Simulation summary

Formula & Case & Functional & Remark & Result \\
\hline
gas-phase dissociation GaH(OMe)2 → Ga(OMe)2 + H & - & r2SCAN-D4//ωB97X-D3(BJ) & not checked against measurements & D_0 3.23 eV \\
pristine (100) facet of Cu & ordered monolayer of the phosphonic acid C18H39O3P (R-PO(OH)2 → RPO3* + H2, R = octadecyl), molecules packed at 3.94 per nm², 1 to a cell & rev-vdW-DF2 & this kind of calculation missed its lab check; such changes were mostly too negative & work-function modification Δϕ due to the coating -0.07 eV \\